Simulation summary

Calculations on the (110) surface of Ti2TaGe (space group P4/mmm) (11.7 Å film) with r2SCAN+SOC yield a WF of 4.55 eV. Calculations on triclinic La6CN2(110) (space group P-1, no. 2) (t_film = 9.2 Å) with r2SCAN yield a WF of 2.60 eV. With BEEF-vdW, we obtain for tetragonal ZrCo2Ni4(101) (space group I4/mmm, no. 139) (t_film = 7.3 Å) a WF of 5.00 eV. With PBEsol, we obtain for tetragonal FePt2(001) (space group I4/mmm, no. 139) (t_film = 22.6 Å) a WF of 5.26 eV. With r2SCAN, we obtain for tetragonal SrScIn(100) (space group P4/nmm, no. 129) (t_film = 7.4 Å) a WF of 3.33 eV. With BLYP, we obtain for a (100)-oriented film of SrMgAg5 (~7 Å thick, outermost Ag replaced by Au) a WF of 3.69 eV. With r2SCAN, we obtain for a (100)-oriented film of YTe2 (~11 Å thick, outermost Te replaced by S) a WF of 5.95 eV. Calculations on hexagonal InSnSb(11-20) (space group P63mc, no. 186) (t_film = 8.5 Å) with PBEsol yield a WF of 4.12 eV. Calculations on tetragonal IrCu8(110) (space group I4/mmm, no. 139) (t_film = 10.8 Å) with PBEsol yield a WF of 4.62 eV. Calculations on a (010)-oriented film of InBi (indium monobismuthide) (ca. 8 Å thick, in the ordered crystal's own setting, outermost In sites occupied by Ga) with PBEsol yield a WF of 4.20 eV. Calculations on a (100)-oriented film of Mn2ZrGe2 (with a thickness of about 8 Å, orientation given in the ordered crystal's own axes) with PBEsol yield a WF of 4.45 eV. Calculations on the (11-20) surface of Co2NiAl4 (space group R3m) (4.1 Å film) with HSE06 yield a WF of 4.27 eV.